Relaxed structures from a DFT study of Cl substituting for Si at the coincidence interface of tetragonal MoSi2(110) with N-terminated wurtzite AlN(000-1)

They can include metastable forms and reference structures, such as a clean host or a free molecule. Learned potentials proposed many of the starting structures, and made any amorphous part.

A periodic cell (Al36ClMo27N36Si53), relaxed in r2SCAN with the first 30 atoms held:
153
Lattice="9.0347 0 0 4.4959 7.8367 0 1.1527 0.6486 26.192" pbc="T T T"
N 10.333 1.207 21.511
N 4.281 1.218 21.628
N 7.326 1.229 21.636
N 5.795 3.817 21.647
N 8.833 3.816 21.558
N 11.825 3.796 21.621
N 13.349 6.432 21.631
N 7.306 6.453 21.562
N 10.301 6.428 21.676
Al 10.304 2.911 22.219
Al 7.253 8.177 22.232
Al 4.296 2.95 22.343
Al 7.338 2.995 22.297
Al 8.756 5.531 22.294
Al 5.85 5.563 22.297
Al 11.84 5.551 22.33
Al 10.307 8.196 22.339
Al 13.354 8.193 22.272
Si 12.154 7.495 24.739
Mo 9.971 0.997 24.803
Si 7.702 2.291 24.816
Si 9.954 3.616 24.793
Mo 7.682 4.904 24.838
Si 5.426 6.222 24.814
Si 9.951 6.218 24.806
Si 7.698 7.517 24.796
Si 3.211 2.314 24.908
Si 5.39 3.575 24.898
Mo 12.213 4.898 24.947
Mo 5.437 1.001 24.951
Si 7.657 4.902 0.838
Si 12.199 7.533 0.817
Si 0.889 0.982 0.872
Si 5.416 0.985 0.877
Mo 7.678 2.298 0.881
Si 5.426 3.61 0.876
Si 9.936 3.61 0.874
Si 3.145 4.908 0.872
Mo 5.41 6.217 0.88
Mo 9.931 6.219 0.907
Si 7.671 7.523 0.878
Mo 3.157 2.296 0.95
Mo 8.816 0.335 3.138
Si 2.046 1.643 3.147
Si 6.565 1.645 3.131
Si 4.287 2.942 3.146
Si 8.793 2.94 3.126
Mo 6.55 4.255 3.143
Si 4.301 5.571 3.126
Si 8.813 5.566 3.122
Si 6.532 6.858 3.134
Si 11.05 6.862 3.117
Mo 4.3 0.335 3.163
Mo 11.066 4.253 3.154
Si 0.907 0.976 5.388
Si 5.418 0.976 5.413
Mo 3.174 2.295 5.412
Mo 7.684 2.279 5.392
Si 5.435 3.601 5.384
Si 9.952 3.599 5.364
Si 3.163 4.899 5.371
Si 7.661 4.895 5.394
Mo 5.418 6.22 5.396
Mo 9.94 6.205 5.393
Si 7.692 7.525 5.41
Si 12.201 7.525 5.38
Si 2.073 1.634 7.648
Si 8.789 2.928 7.603
Mo 11.091 4.238 7.623
Mo 6.561 4.25 7.611
Si 4.326 5.554 7.635
Si 8.815 5.578 7.609
Si 11.068 6.862 7.619
Mo 4.306 0.329 7.689
Mo 8.826 0.341 7.655
Si 6.558 1.647 7.69
Si 4.324 2.916 7.709
Si 6.539 6.866 7.681
Si 9.884 3.655 9.684
Si 3.246 4.787 9.754
Si 7.616 4.93 9.759
Mo 9.949 6.201 9.812
Si 12.133 7.56 9.846
Si 0.969 0.949 9.867
Mo 7.724 2.356 9.887
Mo 5.387 6.172 9.873
Mo 3.196 2.258 9.96
Si 5.41 1.01 10.117
Si 7.72 7.444 10.111
Si 5.496 3.579 10.256
Mo 10.193 2.717 11.884
Mo 11.864 5.891 11.918
Cl 9.534 5.208 11.998
Mo 13.355 8.126 12.037
Si 2.378 0.469 12.211
Si 3.915 3.432 12.214
Si 6.273 0.361 12.29
Si 7.665 2.463 12.331
Si 5.281 5.605 12.26
N 4.243 2.986 13.946
N 2.796 0.354 13.958
N 5.8 0.362 14.018
N 7.296 2.925 14
N 5.776 5.542 13.968
N 10.286 2.96 14.06
N 11.778 5.612 14.087
N 13.33 8.165 14.19
N 8.771 5.571 14.398
Al 4.283 1.236 14.61
Al 5.787 3.808 14.627
Al 1.283 1.245 14.696
Al 8.808 3.836 14.726
Al 2.717 3.872 14.672
Al 4.249 6.428 14.716
Al 7.279 6.441 14.669
Al 10.275 6.442 14.739
Al 7.325 1.184 14.752
N 4.295 1.224 16.501
N 5.791 3.821 16.507
N 1.292 1.22 16.574
N 7.288 1.217 16.6
N 2.777 3.84 16.557
N 8.785 3.783 16.61
N 4.277 6.418 16.589
N 7.228 6.468 16.566
N 10.326 6.475 16.623
Al 8.781 5.576 17.118
Al 4.28 2.959 17.184
Al 7.282 2.953 17.233
Al 10.312 2.958 17.205
Al 5.774 5.558 17.218
Al 11.802 5.573 17.244
Al 7.289 8.19 17.193
Al 10.281 8.191 17.247
Al 13.311 8.17 17.2
N 8.802 5.572 19.045
N 4.294 2.954 19.071
N 7.284 2.953 19.104
N 10.323 2.959 19.071
N 5.784 5.55 19.095
N 11.809 5.565 19.128
N 7.304 8.185 19.06
N 10.292 8.185 19.127
N 13.3 8.171 19.079
Al 1.288 1.211 19.657
Al 4.291 1.222 19.746
Al 2.787 3.818 19.736
Al 8.81 3.836 19.683
Al 4.288 6.436 19.748
Al 7.303 6.438 19.687
Al 7.311 1.215 19.753
Al 5.787 3.82 19.754
Al 10.289 6.432 19.764

A periodic cell (Al36ClMo27N36Si53), relaxed in r2SCAN with the first 30 atoms held:
153
Lattice="9.0347 0 0 4.4959 7.8367 0 1.1527 0.6486 26.192" pbc="T T T"
N 10.333 1.207 21.511
N 4.281 1.218 21.628
N 7.326 1.229 21.636
N 5.795 3.817 21.647
N 8.833 3.816 21.558
N 11.825 3.796 21.621
N 13.349 6.432 21.631
N 7.306 6.453 21.562
N 10.301 6.428 21.676
Al 10.304 2.911 22.219
Al 7.253 8.177 22.232
Al 4.296 2.95 22.343
Al 7.338 2.995 22.297
Al 8.756 5.531 22.294
Al 5.85 5.563 22.297
Al 11.84 5.551 22.33
Al 10.307 8.196 22.339
Al 13.354 8.193 22.272
Si 12.154 7.495 24.739
Mo 9.971 0.997 24.803
Si 7.702 2.291 24.816
Si 9.954 3.616 24.793
Mo 7.682 4.904 24.838
Si 5.426 6.222 24.814
Si 9.951 6.218 24.806
Si 7.698 7.517 24.796
Si 3.211 2.314 24.908
Si 5.39 3.575 24.898
Mo 12.213 4.898 24.947
Mo 5.437 1.001 24.951
Si 7.647 4.909 0.839
Si 12.188 7.539 0.817
Si 0.877 0.988 0.872
Si 5.406 0.992 0.879
Mo 3.146 2.302 0.95
Mo 7.667 2.305 0.881
Si 5.417 3.617 0.874
Si 9.926 3.616 0.872
Si 3.134 4.915 0.874
Mo 5.4 6.223 0.88
Mo 9.92 6.226 0.908
Si 7.661 7.53 0.877
Mo 8.795 0.346 3.137
Si 2.023 1.656 3.14
Si 6.547 1.659 3.13
Si 4.269 2.958 3.147
Si 8.774 2.953 3.129
Mo 6.532 4.269 3.143
Si 4.281 5.584 3.122
Si 8.796 5.582 3.122
Si 6.514 6.873 3.134
Si 11.027 6.874 3.124
Mo 4.282 0.35 3.163
Mo 11.046 4.268 3.155
Si 0.873 0.995 5.382
Si 5.387 0.995 5.404
Mo 3.138 2.315 5.399
Mo 7.66 2.3 5.397
Si 5.418 3.627 5.4
Si 9.914 3.622 5.373
Si 3.124 4.922 5.363
Si 7.645 4.921 5.378
Mo 5.391 6.242 5.39
Mo 9.904 6.226 5.409
Si 7.66 7.544 5.417
Si 12.168 7.543 5.385
Si 2.008 1.661 7.626
Si 4.264 2.938 7.617
Si 8.751 2.97 7.638
Mo 6.514 4.268 7.605
Mo 11.024 4.277 7.626
Si 4.287 5.592 7.598
Si 11.004 6.888 7.648
Mo 8.789 0.345 7.656
Mo 4.27 0.356 7.693
Si 6.539 1.656 7.685
Si 8.756 5.6 7.704
Si 6.518 6.869 7.682
Si 3.191 4.87 9.678
Si 0.93 0.966 9.848
Mo 3.122 2.308 9.842
Si 5.47 3.593 9.753
Si 9.82 3.747 9.759
Mo 7.693 2.358 9.879
Mo 5.354 6.164 9.875
Mo 9.897 6.266 9.937
Si 12.104 7.585 9.867
Si 7.671 7.491 10.036
Si 5.366 1.083 10.16
Si 7.591 4.95 10.346
Mo 10.257 2.64 11.918
Mo 11.933 5.818 11.88
Mo 8.77 0.372 12.043
Cl 3.565 3.352 11.992
Si 9.203 5.094 12.232
Si 10.708 8.062 12.245
Si 2.348 0.327 12.256
Si 7.798 2.824 12.287
Si 5.501 6.072 12.304
N 7.331 2.978 13.992
N 8.866 5.525 13.967
N 11.844 5.54 14.049
N 5.825 5.577 13.97
N 7.323 8.155 13.992
N 10.296 8.152 13.991
N 10.362 2.916 14.09
N 13.313 8.181 14.194
N 4.337 2.943 14.371
Al 7.362 6.409 14.631
Al 1.308 1.206 14.716
Al 4.318 1.215 14.68
Al 7.307 1.216 14.693
Al 2.822 3.81 14.719
Al 5.814 3.83 14.672
Al 8.881 3.788 14.706
Al 4.27 6.427 14.71
Al 10.366 6.408 14.671
N 7.328 6.418 16.507
N 1.319 1.194 16.59
N 4.326 1.155 16.573
N 7.303 1.219 16.568
N 2.782 3.84 16.611
N 8.828 3.814 16.564
N 5.868 3.851 16.566
N 4.31 6.413 16.584
N 10.333 6.433 16.551
Al 4.325 2.944 17.117
Al 10.344 2.944 17.209
Al 7.322 2.953 17.228
Al 5.823 5.562 17.216
Al 8.832 5.56 17.198
Al 11.831 5.558 17.241
Al 7.321 8.153 17.199
Al 10.315 8.16 17.24
Al 13.32 8.167 17.188
N 4.315 2.945 19.053
N 7.315 2.946 19.1
N 10.331 2.949 19.073
N 5.808 5.558 19.094
N 8.825 5.565 19.072
N 11.823 5.566 19.125
N 7.313 8.163 19.064
N 10.318 8.164 19.122
N 13.309 8.165 19.07
Al 1.299 1.2 19.654
Al 4.308 1.216 19.728
Al 2.811 3.807 19.721
Al 5.8 3.813 19.737
Al 8.829 3.82 19.7
Al 4.303 6.434 19.746
Al 7.316 6.433 19.706
Al 7.326 1.209 19.752
Al 10.316 6.428 19.782

A periodic cell (Al36ClMo27N36Si53), relaxed in r2SCAN with the first 30 atoms held:
153
Lattice="9.0347 0 0 4.4959 7.8367 0 1.1527 0.6486 26.192" pbc="T T T"
N 10.333 1.207 21.511
N 4.281 1.218 21.628
N 7.326 1.229 21.636
N 5.795 3.817 21.647
N 8.833 3.816 21.558
N 11.825 3.796 21.621
N 13.349 6.432 21.631
N 7.306 6.453 21.562
N 10.301 6.428 21.676
Al 10.304 2.911 22.219
Al 7.253 8.177 22.232
Al 4.296 2.95 22.343
Al 7.338 2.995 22.297
Al 8.756 5.531 22.294
Al 5.85 5.563 22.297
Al 11.84 5.551 22.33
Al 10.307 8.196 22.339
Al 13.354 8.193 22.272
Si 12.154 7.495 24.739
Mo 9.971 0.997 24.803
Si 7.702 2.291 24.816
Si 9.954 3.616 24.793
Mo 7.682 4.904 24.838
Si 5.426 6.222 24.814
Si 9.951 6.218 24.806
Si 7.698 7.517 24.796
Si 3.211 2.314 24.908
Si 5.39 3.575 24.898
Mo 12.213 4.898 24.947
Mo 5.437 1.001 24.951
Si 7.647 4.93 0.846
Si 12.185 7.56 0.823
Si 0.876 1.012 0.879
Si 5.405 1.014 0.883
Mo 7.667 2.326 0.887
Si 5.414 3.639 0.883
Si 9.924 3.638 0.883
Si 3.131 4.935 0.881
Mo 5.398 6.245 0.884
Mo 9.919 6.246 0.912
Si 7.66 7.55 0.884
Mo 3.146 2.322 0.952
Mo 8.791 0.389 3.147
Si 6.544 1.703 3.145
Si 8.773 3 3.15
Si 4.272 5.625 3.135
Si 8.79 5.62 3.145
Si 6.509 6.914 3.134
Si 11.024 6.916 3.134
Mo 4.278 0.392 3.166
Si 2.018 1.701 3.153
Si 4.264 2.999 3.156
Mo 6.527 4.313 3.152
Mo 11.041 4.307 3.162
Si 0.865 1.068 5.396
Si 5.391 1.056 5.424
Mo 3.137 2.375 5.411
Mo 7.65 2.375 5.409
Si 5.407 3.691 5.399
Si 9.925 3.687 5.433
Si 3.118 4.979 5.386
Si 7.627 4.978 5.432
Mo 5.381 6.297 5.398
Mo 9.901 6.289 5.409
Si 7.651 7.601 5.399
Si 12.155 7.613 5.402
Mo 8.771 0.454 7.63
Si 4.28 2.949 7.634
Mo 6.502 4.352 7.647
Si 4.237 5.766 7.596
Mo 4.257 0.431 7.66
Si 2.012 1.739 7.662
Si 6.533 1.764 7.723
Si 8.764 3.063 7.688
Mo 11.044 4.354 7.661
Si 8.773 5.673 7.666
Si 6.505 6.976 7.678
Si 10.997 6.959 7.692
Si 4.143 4.404 9.518
Si 7.593 5.076 9.832
Si 5.354 1.124 9.901
Si 9.867 1.102 9.885
Mo 7.748 2.387 9.881
Si 9.919 3.912 9.858
Mo 5.39 6.406 9.859
Si 12.118 7.543 9.874
Mo 3.075 2.315 9.974
Mo 9.797 6.412 9.965
Si 7.655 7.573 10.094
Cl 6.218 3.308 11.59
Mo 11.906 5.412 11.811
Mo 10.232 2.75 11.983
Mo 13.266 8.121 12.047
Si 2.251 0.415 12.186
Si 9.423 5.125 12.222
Si 10.804 7.665 12.21
Si 3.729 3.209 12.264
Si 5.268 5.853 12.263
Si 7.906 2.475 12.525
N 4.29 2.855 13.939
N 5.814 5.471 13.94
N 8.856 5.454 13.948
N 10.304 8.031 13.947
N 7.297 8.083 13.919
N 11.855 5.445 14.105
N 7.357 2.82 14.16
N 10.34 2.846 14.172
N 13.315 8.061 14.223
Al 4.314 1.1 14.56
Al 5.808 3.729 14.612
Al 7.341 6.336 14.56
Al 1.288 1.112 14.709
Al 7.304 1.054 14.746
Al 2.789 3.74 14.717
Al 8.867 3.741 14.738
Al 4.286 6.326 14.719
Al 10.357 6.311 14.676
N 4.325 1.139 16.469
N 5.807 3.755 16.498
N 7.319 6.358 16.466
N 1.311 1.129 16.588
N 7.298 1.13 16.605
N 2.816 3.75 16.588
N 8.82 3.768 16.595
N 4.307 6.343 16.595
N 10.325 6.367 16.557
Al 4.318 2.874 17.188
Al 7.304 2.885 17.2
Al 10.339 2.881 17.197
Al 5.82 5.489 17.187
Al 8.817 5.512 17.201
Al 11.831 5.492 17.233
Al 7.323 8.1 17.156
Al 10.295 8.101 17.227
Al 13.323 8.094 17.204
N 7.321 8.133 19.032
N 4.314 2.906 19.073
N 7.304 2.914 19.081
N 10.333 2.917 19.063
N 5.811 5.515 19.072
N 8.819 5.536 19.073
N 11.82 5.526 19.117
N 10.304 8.132 19.11
N 13.312 8.128 19.08
Al 1.303 1.168 19.651
Al 4.304 1.176 19.743
Al 7.321 1.178 19.747
Al 2.801 3.777 19.733
Al 5.806 3.784 19.748
Al 8.823 3.788 19.692
Al 4.304 6.396 19.744
Al 7.312 6.405 19.701
Al 10.313 6.397 19.781

A periodic cell (Al36ClMo27N36Si53), relaxed in r2SCAN with the first 30 atoms held:
153
Lattice="9.0347 0 0 4.4959 7.8367 0 1.1527 0.6486 26.192" pbc="T T T"
N 10.333 1.207 21.511
N 4.281 1.218 21.628
N 7.326 1.229 21.636
N 5.795 3.817 21.647
N 8.833 3.816 21.558
N 11.825 3.796 21.621
N 13.349 6.432 21.631
N 7.306 6.453 21.562
N 10.301 6.428 21.676
Al 10.304 2.911 22.219
Al 7.253 8.177 22.232
Al 4.296 2.95 22.343
Al 7.338 2.995 22.297
Al 8.756 5.531 22.294
Al 5.85 5.563 22.297
Al 11.84 5.551 22.33
Al 10.307 8.196 22.339
Al 13.354 8.193 22.272
Si 12.154 7.495 24.739
Mo 9.971 0.997 24.803
Si 7.702 2.291 24.816
Si 9.954 3.616 24.793
Mo 7.682 4.904 24.838
Si 5.426 6.222 24.814
Si 9.951 6.218 24.806
Si 7.698 7.517 24.796
Si 3.211 2.314 24.908
Si 5.39 3.575 24.898
Mo 12.213 4.898 24.947
Mo 5.437 1.001 24.951
Si 7.66 4.881 0.845
Si 12.201 7.51 0.822
Si 0.893 0.96 0.879
Si 5.419 0.964 0.883
Mo 7.682 2.277 0.883
Si 5.428 3.588 0.883
Si 9.94 3.589 0.881
Si 3.149 4.886 0.883
Mo 5.412 6.195 0.886
Mo 9.932 6.198 0.91
Si 7.673 7.501 0.883
Mo 3.159 2.275 0.954
Mo 8.822 0.292 3.146
Si 6.572 1.603 3.13
Si 8.805 2.899 3.138
Si 4.304 5.524 3.146
Si 8.821 5.524 3.133
Si 6.538 6.815 3.148
Si 11.056 6.817 3.131
Mo 4.306 0.292 3.164
Si 2.051 1.602 3.155
Si 4.295 2.904 3.168
Mo 6.558 4.211 3.151
Mo 11.073 4.214 3.162
Si 0.922 0.906 5.402
Si 5.431 0.918 5.397
Mo 3.18 2.231 5.411
Mo 7.699 2.222 5.397
Si 5.456 3.544 5.434
Si 9.961 3.542 5.387
Si 3.156 4.835 5.43
Si 7.677 4.832 5.397
Mo 5.431 6.145 5.406
Mo 9.944 6.145 5.404
Si 7.691 7.463 5.426
Si 12.212 7.451 5.395
Mo 8.848 0.229 7.628
Si 8.843 2.755 7.594
Mo 6.58 4.169 7.644
Si 8.803 5.57 7.636
Mo 4.328 0.253 7.654
Si 6.575 1.544 7.682
Si 2.084 1.558 7.691
Si 4.311 2.845 7.667
Mo 11.073 4.165 7.657
Si 4.318 5.457 7.686
Si 6.55 6.756 7.719
Si 11.068 6.782 7.663
Si 8.959 4.109 9.518
Si 5.492 3.443 9.831
Si 0.957 0.982 9.874
Mo 7.697 2.117 9.859
Si 3.161 4.61 9.851
Mo 5.342 6.131 9.877
Si 7.737 7.39 9.89
Si 12.248 7.422 9.882
Mo 3.285 2.104 9.958
Mo 10.013 6.202 9.968
Si 5.434 0.949 10.141
Cl 6.901 5.2 11.584
Mo 10.212 3.108 11.808
Mo 8.848 0.388 12.047
Mo 11.897 5.772 11.981
Si 2.292 0.837 12.171
Si 3.694 3.393 12.184
Si 10.823 8.076 12.231
Si 7.819 2.633 12.289
Si 9.413 5.326 12.309
Si 5.204 6.024 12.49
N 2.791 0.478 13.906
N 4.245 3.057 13.908
N 5.793 0.425 13.968
N 7.273 3.038 13.967
N 8.811 5.67 13.974
N 10.289 3.061 14.093
N 5.726 5.698 14.132
N 8.82 0.433 14.227
N 11.81 5.672 14.176
Al 4.294 1.322 14.568
Al 5.757 3.906 14.603
Al 7.296 6.567 14.595
Al 1.274 1.338 14.69
Al 7.303 1.296 14.693
Al 2.742 3.93 14.686
Al 8.794 3.909 14.662
Al 10.31 6.536 14.705
Al 4.218 6.561 14.836
N 4.301 1.285 16.474
N 5.783 3.885 16.495
N 8.779 3.9 16.544
N 7.296 6.513 16.489
N 1.294 1.282 16.574
N 7.28 1.287 16.57
N 2.786 3.894 16.572
N 10.291 6.515 16.576
N 4.27 6.502 16.67
Al 4.287 3.012 17.185
Al 7.278 3.023 17.199
Al 10.307 3.026 17.181
Al 5.797 5.621 17.188
Al 8.787 5.638 17.194
Al 11.792 5.623 17.249
Al 7.301 8.246 17.164
Al 10.279 8.25 17.221
Al 13.301 8.259 17.215
N 7.306 8.212 19.037
N 4.296 2.984 19.072
N 7.29 2.991 19.079
N 10.315 2.998 19.052
N 5.797 5.588 19.074
N 8.805 5.606 19.068
N 11.802 5.6 19.128
N 10.294 8.213 19.107
N 13.298 8.216 19.087
Al 4.292 1.248 19.742
Al 10.326 1.246 19.653
Al 11.82 3.847 19.735
Al 5.791 3.854 19.748
Al 8.81 3.859 19.695
Al 7.299 6.474 19.699
Al 13.326 6.47 19.739
Al 7.308 1.252 19.752
Al 10.297 6.469 19.78

A periodic cell (Al36ClMo27N36Si53), relaxed in r2SCAN with the first 30 atoms held:
153
Lattice="9.0347 0 0 4.4959 7.8367 0 1.1527 0.6486 26.192" pbc="T T T"
N 10.333 1.207 21.511
N 4.281 1.218 21.628
N 7.326 1.229 21.636
N 5.795 3.817 21.647
N 8.833 3.816 21.558
N 11.825 3.796 21.621
N 13.349 6.432 21.631
N 7.306 6.453 21.562
N 10.301 6.428 21.676
Al 10.304 2.911 22.219
Al 7.253 8.177 22.232
Al 4.296 2.95 22.343
Al 7.338 2.995 22.297
Al 8.756 5.531 22.294
Al 5.85 5.563 22.297
Al 11.84 5.551 22.33
Al 10.307 8.196 22.339
Al 13.354 8.193 22.272
Si 12.154 7.495 24.739
Mo 9.971 0.997 24.803
Si 7.702 2.291 24.816
Si 9.954 3.616 24.793
Mo 7.682 4.904 24.838
Si 5.426 6.222 24.814
Si 9.951 6.218 24.806
Si 7.698 7.517 24.796
Si 3.211 2.314 24.908
Si 5.39 3.575 24.898
Mo 12.213 4.898 24.947
Mo 5.437 1.001 24.951
Si 7.656 4.912 0.843
Si 12.197 7.542 0.82
Si 0.887 0.992 0.876
Si 5.415 0.996 0.879
Mo 7.677 2.309 0.885
Si 5.426 3.62 0.879
Si 9.935 3.62 0.877
Si 3.143 4.917 0.876
Mo 5.409 6.226 0.883
Mo 9.93 6.229 0.911
Si 7.67 7.533 0.88
Mo 3.156 2.306 0.953
Mo 8.814 0.354 3.144
Si 6.568 1.668 3.135
Si 8.793 2.961 3.135
Si 4.296 5.588 3.127
Si 8.813 5.586 3.131
Si 6.53 6.878 3.136
Si 11.045 6.879 3.128
Mo 4.3 0.356 3.166
Si 2.043 1.665 3.15
Si 4.287 2.965 3.155
Mo 6.549 4.275 3.152
Mo 11.064 4.274 3.161
Si 0.899 1.009 5.39
Si 5.419 1.009 5.393
Mo 3.168 2.328 5.415
Mo 7.688 2.312 5.408
Si 5.443 3.636 5.422
Si 9.945 3.631 5.388
Si 3.151 4.926 5.381
Si 7.665 4.922 5.4
Mo 5.412 6.248 5.396
Mo 9.932 6.231 5.414
Si 7.69 7.553 5.407
Si 12.194 7.551 5.392
Si 2.056 1.68 7.643
Mo 6.545 4.281 7.644
Si 4.312 5.596 7.634
Si 6.517 6.875 7.625
Mo 4.308 0.369 7.661
Mo 8.823 0.365 7.662
Si 6.575 1.679 7.688
Si 4.319 2.954 7.679
Si 8.79 2.99 7.669
Mo 11.064 4.287 7.657
Si 8.793 5.605 7.689
Si 11.045 6.902 7.653
Si 3.246 4.813 9.747
Si 9.896 3.769 9.826
Si 7.662 7.451 9.757
Si 0.941 0.989 9.861
Mo 3.238 2.282 9.933
Mo 7.736 2.373 9.897
Mo 5.4 6.222 9.888
Mo 9.921 6.301 9.923
Si 12.16 7.575 9.877
Si 5.506 3.611 9.983
Si 5.46 1.089 10.1
Si 7.663 4.99 10.298
Mo 11.773 5.768 11.921
Cl 2.983 0.819 11.958
Mo 10.244 2.68 11.972
Mo 13.338 8.131 12.078
Si 3.828 3.519 12.197
Si 9.268 5.074 12.234
Si 10.753 8.086 12.228
Si 7.809 2.62 12.321
Si 5.237 5.693 12.279
N 4.239 2.965 13.894
N 7.284 2.916 13.989
N 5.767 5.516 13.964
N 8.8 5.494 13.952
N 10.271 8.172 13.97
N 10.303 2.882 14.122
N 11.766 5.559 14.125
N 13.302 8.145 14.165
N 7.255 8.114 14.375
Al 4.247 1.204 14.617
Al 5.76 3.778 14.609
Al 7.291 6.379 14.64
Al 7.293 1.165 14.713
Al 2.73 3.817 14.689
Al 8.82 3.773 14.7
Al 4.241 6.404 14.717
Al 10.268 6.423 14.671
Al 1.28 1.166 14.777
N 4.33 1.226 16.53
N 5.78 3.793 16.491
N 7.287 6.341 16.548
N 1.246 1.198 16.647
N 7.283 1.19 16.573
N 2.781 3.805 16.57
N 8.789 3.8 16.562
N 4.279 6.4 16.589
N 10.278 6.431 16.557
Al 7.298 8.137 17.087
Al 4.286 2.934 17.205
Al 7.278 2.933 17.202
Al 10.308 2.936 17.209
Al 5.782 5.521 17.208
Al 8.793 5.538 17.216
Al 11.792 5.548 17.215
Al 13.288 8.145 17.226
Al 10.276 8.164 17.231
N 7.306 8.156 19.012
N 4.294 2.943 19.087
N 7.288 2.94 19.081
N 10.317 2.952 19.073
N 5.784 5.535 19.089
N 8.811 5.552 19.086
N 11.802 5.555 19.107
N 10.296 8.16 19.116
N 13.288 8.152 19.096
Al 1.296 1.189 19.636
Al 4.283 1.198 19.728
Al 2.785 3.809 19.734
Al 8.809 3.81 19.699
Al 4.284 6.418 19.746
Al 7.297 6.433 19.686
Al 7.306 1.203 19.753
Al 5.79 3.807 19.753
Al 10.3 6.422 19.778

A periodic cell (Al36ClMo27N36Si53), relaxed in r2SCAN with the first 30 atoms held:
153
Lattice="9.0347 0 0 4.4959 7.8367 0 1.1527 0.6486 26.192" pbc="T T T"
N 10.333 1.207 21.511
N 4.281 1.218 21.628
N 7.326 1.229 21.636
N 5.795 3.817 21.647
N 8.833 3.816 21.558
N 11.825 3.796 21.621
N 13.349 6.432 21.631
N 7.306 6.453 21.562
N 10.301 6.428 21.676
Al 10.304 2.911 22.219
Al 7.253 8.177 22.232
Al 4.296 2.95 22.343
Al 7.338 2.995 22.297
Al 8.756 5.531 22.294
Al 5.85 5.563 22.297
Al 11.84 5.551 22.33
Al 10.307 8.196 22.339
Al 13.354 8.193 22.272
Si 12.154 7.495 24.739
Mo 9.971 0.997 24.803
Si 7.702 2.291 24.816
Si 9.954 3.616 24.793
Mo 7.682 4.904 24.838
Si 5.426 6.222 24.814
Si 9.951 6.218 24.806
Si 7.698 7.517 24.796
Si 3.211 2.314 24.908
Si 5.39 3.575 24.898
Mo 12.213 4.898 24.947
Mo 5.437 1.001 24.951
Si 7.647 4.909 0.838
Si 12.189 7.54 0.817
Si 0.878 0.989 0.872
Si 5.407 0.992 0.877
Mo 7.668 2.305 0.881
Si 5.418 3.618 0.874
Si 9.927 3.617 0.872
Si 3.135 4.915 0.872
Mo 5.4 6.224 0.88
Mo 9.921 6.226 0.908
Si 7.662 7.531 0.877
Mo 3.147 2.302 0.95
Mo 8.796 0.348 3.139
Si 2.025 1.658 3.142
Si 6.549 1.66 3.13
Si 4.269 2.957 3.145
Si 8.774 2.954 3.127
Mo 6.533 4.27 3.142
Si 4.282 5.586 3.122
Si 8.797 5.583 3.122
Si 6.514 6.873 3.132
Si 11.03 6.876 3.121
Mo 4.283 0.351 3.164
Mo 11.047 4.267 3.153
Si 0.876 0.999 5.386
Si 5.391 0.996 5.412
Mo 3.141 2.32 5.408
Mo 7.658 2.305 5.396
Si 5.414 3.625 5.382
Si 9.919 3.622 5.368
Si 3.128 4.921 5.363
Si 7.642 4.92 5.382
Mo 5.393 6.239 5.392
Mo 9.912 6.223 5.405
Si 7.665 7.548 5.407
Si 12.171 7.545 5.388
Si 2.031 1.658 7.641
Si 4.283 2.938 7.648
Si 8.764 2.962 7.623
Mo 6.522 4.279 7.619
Mo 11.033 4.273 7.639
Si 4.268 5.588 7.599
Mo 4.278 0.356 7.678
Mo 8.79 0.355 7.654
Si 6.538 1.656 7.687
Si 8.763 5.616 7.654
Si 6.514 6.9 7.662
Si 11.01 6.89 7.652
Si 3.194 4.786 9.736
Si 9.831 3.756 9.761
Mo 5.313 6.224 9.81
Si 0.941 1.031 9.857
Mo 3.203 2.281 9.908
Mo 7.687 2.374 9.883
Si 5.454 3.592 9.867
Si 7.589 4.963 9.867
Mo 9.851 6.274 9.941
Si 12.099 7.577 9.87
Si 5.4 1.065 10.15
Si 7.629 7.471 10.122
Mo 10.217 2.797 11.943
Mo 11.887 5.722 11.949
Mo 13.372 8.124 12.035
Cl 5.29 5.873 12.122
Si 2.417 0.639 12.203
Si 3.603 3.222 12.241
Si 7.779 2.593 12.326
Si 9.44 5.183 12.266
Si 10.809 7.963 12.252
N 4.271 2.958 13.902
N 8.854 5.546 13.946
N 7.338 8.173 13.929
N 7.295 2.914 13.998
N 10.32 8.161 13.978
N 11.855 5.566 14.129
N 10.318 2.932 14.157
N 13.347 8.13 14.16
N 5.83 5.546 14.496
Al 4.324 1.22 14.596
Al 1.308 1.194 14.706
Al 7.349 1.168 14.713
Al 2.772 3.838 14.713
Al 5.787 3.802 14.668
Al 8.816 3.81 14.686
Al 7.346 6.422 14.65
Al 10.351 6.415 14.689
Al 4.308 6.405 14.811
N 4.325 1.211 16.486
N 1.317 1.187 16.582
N 7.321 1.198 16.574
N 5.808 3.736 16.566
N 2.815 3.818 16.587
N 8.802 3.824 16.561
N 10.326 6.432 16.565
N 7.386 6.46 16.557
N 4.267 6.438 16.674
Al 5.832 5.54 17.078
Al 4.307 2.929 17.222
Al 7.31 2.932 17.227
Al 10.33 2.944 17.178
Al 8.833 5.564 17.223
Al 7.334 8.173 17.193
Al 10.307 8.169 17.215
Al 13.327 8.167 17.233
Al 11.821 5.555 17.258
N 5.814 5.545 19.04
N 4.304 2.938 19.099
N 7.313 2.941 19.101
N 10.33 2.953 19.051
N 8.83 5.561 19.091
N 11.815 5.556 19.138
N 7.321 8.177 19.061
N 10.309 8.169 19.105
N 13.314 8.173 19.101
Al 1.305 1.208 19.655
Al 4.309 1.207 19.748
Al 2.795 3.808 19.736
Al 5.806 3.825 19.731
Al 8.827 3.817 19.698
Al 4.317 6.421 19.724
Al 7.305 6.429 19.683
Al 7.322 1.208 19.755
Al 10.315 6.43 19.783
